Compound & Symmetry & Case & Functional & Result \\
\hline
CuLaSrSe$_3$ & No. 11 & - & optB88-vdW & average electron effective mass 0.54 m₀ \\
SiS$_2$ & No. 14 & indium substituting for silicon, 25% In doping & MS0 & total spin magnetic moment of the cell 1 Bohr magnetons; max. atomic spin moment m$_s$ 0.348 Bohr magnetons \\
GdKTe$_2$ (10$\bar{1}$0) surface & No. 166 & 7.7 Å thin film & HSE12 & ionisation energy 4.96 eV \\
CoBaSi$_2$ & - & (100) slab, thickness t ≈ 10 Å (ordered-cell indices) & AM05 & calculated energy band gap 0.00 eV \\